Calculated properties

formula; space group; system; functional; remark; result
Au1 Br4 Cl2 Cs2 Cu1; I4/mmm, tetragonal; uniaxial strain ∥ [100]: -3%; DFT (LDA); -; calculated E_g^dir 0.826 eV
Cu1 Zn1 Zr6; Pm3̄, cubic; -; DFT-PBEsol; -; mean density of states in a window of roughly ±0.2 eV centred on E_F 1.074 states/eV per atom
Ba1 Pd2 Sb2; I4/mmm, tetragonal; -; DFT-r2SCAN; -; E_form -0.86 eV per atom
FeRhPt; P4/nmm; -; SCAN+rVV10; doubtful: it includes the strain energy of another functional's geometry; E_form -0.23 eV per atom